{"compound": "stack of La-doped HfO2/SiO2 on Si(001)", "system": "interface 3, the second interface of SiO2 with HfO2", "method": "HISS", "remark": "one small model of the interface; the same calculation in HSE06 missed its lab check", "VBO, E_VBM(a-SiO2) − E_VBM(a-HfO2) [eV]": -1.07, "E_CBM(a-HfO2) − E_CBM(a-SiO2) [eV]": -1.11}
{"compound": "β-Si3N4(0001) with 6.0 NH2 and 6.0 NH per nm²", "system": "surface N atom (bonded to 3 Si; 2.9 Å below the surface's top heavy atom; one of 12 alike)", "method": "r²SCAN on r²SCAN+rVV10 geometries", "ground-state Bader charge of N [e]": -2.32, "q_Bader(N) with the core hole (hole charge included) [e]": -1.72, "initial-state ΔBE(N 1s) range across like atoms (max − min) [eV]": 0.19}
{"compound": "wurtzite GaN with Zn on 33.3% of the cation sites and Nb on 16.7% of the cation sites", "system": "stress-free, one quasi-random Ga24Zn16Nb8N48 cell", "method": "PBEsol", "remark": "not checked against measurements", "static dielectric tensor component ε_11 = ε_22 at constant strain (3 ∥ c)": 13.18, "low-frequency dielectric constant for E ∥ c, clamped cell": 16.69}
{"compound": "TaFeP", "space_group": "Pnma", "system": "r2SCAN structure, axes b < a < c", "method": "r²SCAN + spin-orbit coupling", "ρ₀λ product along a (constant mean free path approximation) [×10⁻¹⁶ Ω m²]": 50.2, "b-axis ρ₀λ figure of merit in the constant-mean-free-path approximation [×10⁻¹⁶ Ω m²]": 32.1, "ρλ along the c axis at constant λ [×10⁻¹⁶ Ω m²]": 42.0, "ρλ product (constant mean free path, from the direction-averaged conductivity) [×10⁻¹⁶ Ω m²]": 40.0}
{"compound": "gaseous TeO2(OH)2", "system": "name: dihydroxodioxotellurium", "method": "ωB97M-V//ωB97X-D3(BJ)", "change in cation energy upon geometry optimization from the neutral structure [eV]": -0.70, "energy change of the anion on relaxation from the neutral geometry [eV]": -1.22}
{"compound": "Si0.5Ge0.5(100)-(2×1), with one H on each dimer atom", "system": "surface Ge atom (bonded to 2 H and 2 Si; 0.1 Å above the adsorbate-free surface's top heavy atom) beside reacted F2 (split into 2 × F (on Si)), coverage 0.82 per nm²", "method": "r²SCAN ΔSCF on r²SCAN+rVV10 geometries", "remark": "one random arrangement of the alloy; a 3p hole stands in for the 3d one; other products may be lower", "E_B(Ge 3d5/2) (adsorbate-free surface E_vac = 0, calibrated to one experimental line) [eV]": 34.02, "Ge 3d5/2 chemical shift referenced to the substrate's own Ge 3d5/2 line [eV]": 0.38, "initial-state term of ΔE_B(Ge 3d5/2) relative to the substrate line [eV]": -0.10, "final-state contribution to the Ge 3d5/2 core-level shift relative to the substrate peak [eV]": 0.48}
{"compound": "elementary step CH2N* → CH2* + N* at the Ni/Si-terminated (111) surface of NiSi", "method": "r²SCAN+rVV10//rev-vdW-DF2", "remark": "the same calculation in rev-vdW-DF2 missed its lab check", "reaction barrier measured from the adsorbed reactant [eV]": 1.64}
{"compound": "gas-phase reaction ZrCp(OtBu)3 → ZrCp(OH)(OtBu)2 + Me2C=CH2", "method": "ωB97M-V//PBE0-D3(BJ)", "remark": "not checked against measurements", "enthalpy of activation, ΔH‡, at T = 298 K for one step [kJ mol⁻¹]": 249.6, "Δ‡G (one step, 298 K, 1 bar) [kJ mol⁻¹]": 252, "Δ‡G (one step, 500 K, 1 bar) [kJ mol⁻¹]": 254, "Δ‡G (one step, 700 K, 1 bar) [kJ mol⁻¹]": 255}
{"compound": "polar orthorhombic (Pca21) Hf0.5Zr0.5O2 with Se on 3.12% of the anion sites", "system": "zero stress, single Hf16Zr16O62Se2 SQS, single domain, axis 1 ∥ long axis, axis 3 ∥ P (fluorite reference)", "method": "PBEsol", "remark": "not checked against measurements", "piezoelectric coefficient d33 [pm/V]": -3.4, "piezoelectric coefficient d31 [pm/V]": 0.5, "piezoelectric coefficient d32 [pm/V]": -5.7, "piezoelectric coefficient d15 [pm/V]": -3.1, "piezoelectric coefficient d24 [pm/V]": 11.4, "effective d33,f of a film clamped by its substrate, along c [pm/V]": -5.30}
{"compound": "amorphous InGaZnO4 of low density (4.75 g/cm³)", "system": "O atom (bonded to 1 Ga and 2 Zn; 3.83 Å from the defect) at interstitial H (charge -1; as H on metal; nearest metals Ga at 1.6 Å, Ga at 3.3 Å, Zn at 3.5 Å, Zn at 3.5 Å and Ga at 3.6 Å)", "method": "r2SCAN", "remark": "such values missed their lab check; a learned potential made the glass; usually not the lowest form at this charge; includes a lasting rearrangement of the glass", "¹⁷O quadrupole coupling constant (C_Q) [MHz]": 4.63, "EFG tensor asymmetry": 0.52}
{"compound": "rs-GaN with 4.17 cation% Zn and 4.17 cation% Si", "system": "no applied stress, one SQS realization with cell contents Ga44Zn2Si2N48", "method": "r²SCAN+rVV10", "effective coordination number (ECN) of N": 5.9, "mean bond length at N sites [Å]": 2.094}
{"compound": "MoO(OH)Br2(ads) → MoOBr2(ads) + OH(ads) on Mo3Si(110) with Si termination", "method": "optB88-vdW//rev-vdW-DF2", "remark": "this method puts whole depositions too far uphill", "reaction energy at infinite separation of the adsorbed species [eV]": -0.03}
{"compound": "dissociative (e,2e) reaction of gas-phase Ge2H6 leading to neutral GeH2(GeH3) and the H⁺ ion", "method": "B2GP-PLYP-D3(BJ)//ωB97X-D3(BJ)", "remark": "not checked against measurements", "0 K thermochemical limit for the reaction [eV]": 16.99}
{"compound": "gas-phase reaction GaCl2(StBu) → GaCl2 + StBu", "method": "PBE0-D3(BJ)", "remark": "not checked against measurements", "bond-breaking enthalpy at 298 K [kJ mol⁻¹]": 317.8, "entropy change of the reaction at 298 K and 1 bar [J/(mol K)]": 184}
{"compound": "the gas-phase dissociative electron attachment e⁻ + Zr(NH2)2 → Zr(NH2) + NH2⁻", "method": "CCSD(T)//ωB97X-D3(BJ)", "remark": "not checked against measurements; a ground state's spin is unsure", "0 K thermochemical limit for the reaction [eV]": 3.47}
{"compound": "superlattice of alternating rutile TiO2 and HfO2 layers in the (100) orientation", "system": "2 and 2 cation planes in turn, stress-free, space group Pc, the ideal rutile cell's axes, single domain at 0 K and fixed strain", "method": "r²SCAN+rVV10 with PBEsol's Born charges and ε∞", "remark": "this method missed its lab check; the cell is polar, so this may be a frozen ferroelectric's response; undoped rutile TiO2 comes out much too soft", "out-of-plane dielectric constant between fields of ±1 MV/cm": 36.4, "out-of-plane polarisation induced by a field of 1 MV/cm [μC/cm²]": 3.13, "energy storage density at 1 MV/cm perpendicular to the layers [J/cm³]": 1.57}
{"compound": "oxygen vacancy with incorporated chlorine near the interface between amorphous HfO2 and the amorphous InGa3Zn2O8 beneath it", "system": "d_int = 0.2 Å (in a-HfO2, from interface #1)", "method": "HSE06", "remark": "one site in one model", "total spin magnetic moment (q = +1) [μB]": 0.00, "closest-neighbor bond length of the Cl atom, to Hf, charge state +1 [Å]": 2.652, "IAO partial charge on Cl (charge state +1) [e]": -0.27}
{"compound": "gaseous Ru(chd)(CO)⁻", "system": "doublet, anion of: carbonyl(1,3-cyclohexadiene)ruthenium", "method": "ωB97X-D3(BJ)", "E_ZPE [eV]": 3.568}
{"compound": "cyclo[CH(SiCl)CHCHCHCH]* + * → cyclo[CH(Si)CHCHCHCH]* + Cl* on CoSi(100) (Co/Si-terminated)", "method": "rev-vdW-DF2", "remark": "not checked against measurements", "reaction energy at infinite separation of the adsorbed species [eV]": 0.24}
{"compound": "CH3C(C)O(ads) → CH2C(C)O(ads) + H(ads) on the Mo(321) surface", "method": "harmonic transition-state theory on r²SCAN+rVV10//rev-vdW-DF2", "remark": "the same calculation in rev-vdW-DF2 missed its lab check on barriers", "log10 of the forward rate constant in s⁻¹ at 200 °C": 7.5, "log10 of the forward rate constant in s⁻¹ at 300 °C": 8.4, "log10 of the forward rate constant in s⁻¹ at 400 °C": 9.1, "log10 of the reverse reaction rate per site in s⁻¹ at unit coverages and 300 °C": 5.9}
{"compound": "AlN", "space_group": "P6_3mc, no. 186", "system": "Zr_Al at the (0001) I2 stacking fault, defect charge of +1", "method": "HSE06 on r²SCAN geometries", "remark": "not checked against measurements", "dopant segregation energy at the site closest to the fault plane, taken from the side of the polar fault with the lower dopant energy, negative values meaning segregation is favored [eV]": 0.379, "minimum segregation energy over sites near the planar fault, for the side of the polar fault on which the defect has the lower energy, negative if bound to the fault [eV]": 0.011}
{"compound": "dissociation of an isolated WF5Cl molecule into WF5 and Cl⁻ upon capture of a free electron", "method": "PBE0-D3(BJ)//ωB97X-D3(BJ)", "remark": "not checked against measurements", "0 K thermochemical limit for the reaction [eV]": -0.24}
{"compound": "silyl-transfer reaction GaF3 + SiH4 → Ga(SiH3)F2 + HF in the gas phase", "method": "transition-state theory with Eckart tunneling on r²SCAN-D4//ωB97X-D3(BJ)", "remark": "not checked against measurements", "log₁₀ of the second-order rate constant (cm³ molecule⁻¹ s⁻¹) in the infinite-pressure limit at 100 °C": -24.6, "log₁₀ of the second-order rate constant (cm³ molecule⁻¹ s⁻¹) in the infinite-pressure limit at 200 °C": -22.0, "log₁₀ of the second-order rate constant (cm³ molecule⁻¹ s⁻¹) in the infinite-pressure limit at 300 °C": -20.3, "log₁₀ of the second-order rate constant (cm³ molecule⁻¹ s⁻¹) in the infinite-pressure limit at 400 °C": -19.0}
{"compound": "the aqueous cleavage of the Ti-O bond of Ti(OH)3-OTi(OH)3 (a cluster model of TiO2) by Cl⁻", "system": "3 further explicit waters, etchant at 1 mol/L, an alternative to the lowest path found, a path on which the metal first binds the new group", "method": "LC-ωPBE-D3(BJ)/SMD//B3LYP-D4", "remark": "this method missed its lab check; the metal has fewer neighbors than in many solids, so may react far more easily than its film; the metal may hold too few waters; ωB97M-V's barriers on metals are below measured ones; forms with a further bridge, which can be much lower, were left out", "activation free energy at 25 °C (largest rise from the reactants or any earlier minimum) [kJ mol⁻¹]": 60.2}
{"compound": "gaseous In(OCH3)3", "method": "rev-vdW-DF2//r²SCAN+rVV10", "remark": "only r2SCAN+rVV10 has a lab check's verdict", "ΔE_dimerization per dimer (negative if bound) [eV]": -1.99}
{"compound": "beta-Ga2O3", "system": "pair made of an interstitial H atom and N incorporated on the O sublattice, lowest-energy configuration for each charge state", "method": "HSE06", "remark": "the pair may not be bound; not checked against measurements", "(2+/0) thermodynamic transition level above the valence band edge [eV]": 1.18, "pressure coefficient of ε(+2/0) − E_V [meV/GPa]": -9, "d[E_C − ε(+2/0)]/dP [meV/GPa]": 55}
{"compound": "hcp Ti", "system": "P at a substitutional site", "method": "r2SCAN", "remark": "the same calculation in PBEsol missed its lab check", "lowest principal elastic dipole moment (positive sign: defect expands the lattice) [eV]": -7.5, "intermediate eigenvalue of the elastic dipole tensor (positive for lattice expansion) [eV]": -7.2, "maximum eigenvalue of the elastic dipole tensor P_ij (positive = expansive) [eV]": -7.2}
{"compound": "TiN(111), with a full layer of NH in the places of the next N versus methylated amorphous SiO2 (a model of SiOCH), with 2.8 Si-CH3 and 1.4 OH per nm²", "system": "initial uptake of bis(ethylcyclopentadienyl)ruthenium after the inhibitor (dimethylamino)trimethylsilane (100 Pa; a layer with a one-molecule gap in each cell wherever it stays, which leaves SiOCH with none), precursor at 10 Pa", "method": "transition-state theory on optB88-vdW//r²SCAN+rVV10 (no better than guessing on published processes)", "remark": "r2SCAN+rVV10 missed its lab check on sticking probabilities; first steps on ideal surfaces, not a film's selectivity; one patch of a glass that a learned potential made; the limits are for a further step that takes 1 s or no time; the slab may have a lower form; this approach missed its lab check on selectivity; uptake on NH-covered TiN may be too low; uptake on SiOCH may be too high", "lower limit of log10 of the uptake rate on NH-covered TiN over that on SiOCH (150 °C)": -11.1, "upper limit of log10 of the uptake rate on NH-covered TiN over that on SiOCH (150 °C)": -7.4}
{"compound": "polar orthorhombic Hf0.5Zr0.5O2 (space group 29) with cation-site Ga at 12.5% and compensating O vacancies on 3.12% of the O sublattice", "system": "(001) film, biaxial strain ε = -2%, one quasi-random cation arrangement in a Hf14Zr14Ga4O62 cell", "method": "LDA", "remark": "not checked against measurements", "mean static k value at fixed strain": 25.8, "out-of-plane static relative permittivity of the film, strain-clamped": 32.4, "mean optical dielectric constant": 5.19, "ε_a at fixed strain (static, long axis)": 20.9, "ε_22^S (static)": 24.1, "static k value along the polar c axis at fixed strain": 32.4}
{"compound": "bixbyite Dy2O3", "system": "interstitial Cu atom", "method": "HSE06", "remark": "a lower state may be missing; the carriers may be the host's own; this method missed its lab check on levels", "ZPL position for electron capture by a center of charge +2 [eV]": 4.20, "lattice relaxation energy for electron capture by the +2 charge state [eV]": 1.60, "emission peak energy for radiative electron capture in charge state +2 [eV]": 2.60, "luminescence band width at 300 K for capture of an electron by the defect with charge +2 [eV]": 0.76}
{"compound": "monoclinic (P21/c) ZrO2 with La on 6.25% of the cation sites and compensating vacancies on 1.56% of the O sites, with the dopants filling adjacent cation planes in turn, normal to the polar phase's b axis", "system": "stress-free, Zr30La2O63 cell", "method": "LDA", "mean static k value at fixed strain": 20.2, "lowest eigenvalue of the clamped static dielectric tensor": 16.9, "intermediate principal value of the clamped static dielectric tensor": 21.2, "highest principal component of the static clamped-strain permittivity": 22.7}
{"compound": "polar orthorhombic ZrO2 (space group 29) with cation-site Sc at 6.25% and compensating O vacancies on 1.56% of the O sublattice", "system": "biaxially strained (-1%) (001) film, single Zr30Sc2O63 SQS, coherent polarization reversal through the tetragonal structure", "method": "r²SCAN+rVV10", "volume per cation site (TS) [Å^3]": 33.42, "computed band gap E_g (at the transition state) [eV]": 4.24}